{"compound": "Co7Fe3", "space_group": "Amm2", "system": "under biaxial strain of +2% in the (001) plane", "method": "PBEsol", "remark": "doubtful", "energy relative to the unstrained structure [meV per atom]": 7.712}
{"compound": "VWS2Te2", "space_group": "P3m1", "system": "under biaxial strain of +4.5% in the (0001) plane", "method": "PBE", "remark": "doubtful: it includes the strain energy of another functional's geometry", "energy relative to the unstrained structure [meV per atom]": 2.960}
{"compound": "perovskite sodium zinc fluoride", "system": "under biaxial strain of +3% in the (001) plane", "method": "r2SCAN", "energy relative to the unstrained structure [meV per atom]": 7.458, "average in-plane stress (σ_xx + σ_yy)/2 (tensile > 0) [GPa]": 3.634}
{"compound": "FeGeSi", "space_group": "Ima2", "system": "+3.6% shear, axes [001] and [100]", "method": "PET-OMat-S (machine-learned potential)", "energy relative to the unstrained structure [meV per atom]": 3.218, "shearing stress (τ) [GPa]": 2.084}
{"compound": "WMo3Se8", "space_group": "P-6m2", "system": "+3% shear strain between [0001] and [11-20]", "method": "GFN1-xTB (tight binding)", "energy relative to the unstrained structure [meV per atom]": 0.414, "shearing stress (τ) [GPa]": 0.210}
{"compound": "Cd6S3Se2Te", "space_group": "P31m", "system": "uniaxial [1-100] strain of +3%, laterally clamped", "method": "LDA", "energy relative to the unstrained structure [meV per atom]": 5.859, "uniaxial tensile stress (negative in compression) [GPa]": 2.292}
{"compound": "Sn2Pb2S3Se", "space_group": "Pm", "system": "+1.5% shear, axes [010] and [100]", "method": "PBEsol", "energy relative to the unstrained structure [meV per atom]": 0.595, "shearing stress (τ) [GPa]": 0.500}
{"compound": "BiSbSe2Te", "space_group": "C2/m", "system": "-3% uniaxial deformation along [001]", "method": "PET-OMAD-S+D3(BJ) (machine-learned potential)", "energy relative to the unstrained structure [meV per atom]": 3.161, "uniaxial tensile stress (negative in compression) [GPa]": -1.179}
{"compound": "CdMgS2", "space_group": "R-3m", "system": "(0001) biaxial strain, ε_∥ = +1.5%, ε_⊥ = 0", "method": "PET-OMat-S (machine-learned potential)", "energy relative to the unstrained structure [meV per atom]": 4.381, "average in-plane stress (σ_xx + σ_yy)/2 (tensile > 0) [GPa]": 2.335}
{"compound": "Sn2LaNaO6", "space_group": "I-42m", "system": "under biaxial strain of -2% in the (110) plane", "method": "PBEsol", "remark": "doubtful", "energy relative to the unstrained structure [meV per atom]": 10.82}
{"compound": "gray selenium (Se)", "system": "under biaxial strain of -0.8% in the (10-10) plane", "method": "PBEsol+D3(BJ)", "energy relative to the unstrained structure [meV per atom]": 0.877, "average in-plane stress (σ_xx + σ_yy)/2 (tensile > 0) [GPa]": -0.818}
{"compound": "Ag2AlInTe4", "space_group": "I-4", "system": "-1.6% biaxial strain in the (001) plane", "method": "PET-MAD-S 1.6 (machine-learned potential)", "energy relative to the unstrained structure [meV per atom]": 2.027, "average in-plane stress (σ_xx + σ_yy)/2 (tensile > 0) [GPa]": -0.638}